Simulation summary

Formula  Space group  Method  Real relative permittivity (n² − k²) at 633 nm  ε″(633 nm)
LaZn₂Ge  P4/mmm, No. 123  r2SCAN meta-GGA  -15  22
Ta2MnRu  Fm-3m  r2SCAN meta-GGA  19  28
AgPd₂Te₄  P2/m, No. 10  r2SCAN+rVV10  -9.8  21
YNi₂Ga₃  P6/mmm, No. 191  r2SCAN meta-GGA  -2.5  14
ZrPdCuSi₂  I-4m2, No. 119  r2SCAN meta-GGA  5.9  21
Pd₉Au₂Zn  P4/mmm, No. 123  r2SCAN meta-GGA  -12  17
Sc₂HfGaC  P4/mmm, No. 123  r2SCAN meta-GGA  17  19
YZrNi2P2  P63/mmc  r2SCAN meta-GGA  2.8  14
RhBiSb  P21/c  r2SCAN meta-GGA  17  26
Y₃Pt₄Si₄  Immm, No. 71  r2SCAN meta-GGA  13  19
TiTaCrMn  F-43m, No. 216  r2SCAN meta-GGA  16  21
Au₄Bi  Imma, No. 74  r2SCAN meta-GGA  -9.5  23
Th₆PSe₃S₂  C2/m, No. 12  r2SCAN+rVV10  -8.8  5.4
TiNbPd  P-3m1  r2SCAN meta-GGA  -9.9  34
LaSc₂Te₄  Cmcm, No. 63  r2SCAN+rVV10  12  2.4
SrAu₃Ge₂  C2/m, No. 12  r2SCAN meta-GGA  -4.2  18
Ba₂Pd  Pnnm, No. 58  r2SCAN meta-GGA  -5.8  7.8
BiHfSe  P3m1, No. 156  r2SCAN+rVV10  0.26  13
nickel monoboride (NiB)  Pnma, No. 62  r2SCAN meta-GGA  1.9  17
Sr₈Mg  I4/mmm, No. 139  r2SCAN meta-GGA  -8.7  6.3
Ti₂MnCu  P4/mmm, No. 123  r2SCAN meta-GGA  8.6  22
V₅GeSi₂  I4/mcm, No. 140  r2SCAN meta-GGA  0.75  21
Y6Cu5Au  Cmmm  r2SCAN meta-GGA  -3.5  5.5
Er5Sb3  Pnma  r2SCAN+rVV10  3.9  11
Li₁₅Pd₄  I-43d, No. 220  r2SCAN meta-GGA  -9.7  5.6
Zr₃O  R-3c, No. 167  r2SCAN meta-GGA  3.8  22
Sc₂Zn₁₆Sn  R3m, No. 160  r2SCAN meta-GGA  4.2  34
CaLaPt2As2  P-3m1  r2SCAN meta-GGA  -0.37  8.8
zinc silicon arsenide (ZnSiAs₂)  R3m, No. 160  r2SCAN meta-GGA  11  4.1
Mg₅Ga₆  Cmmm, No. 65  r2SCAN meta-GGA  10  31
Sr₂Ag₃In₄Al  P-4m2, No. 115  r2SCAN meta-GGA  -8.2  16
TaMoCo₄  F-43m, No. 216  r2SCAN meta-GGA  -0.14  29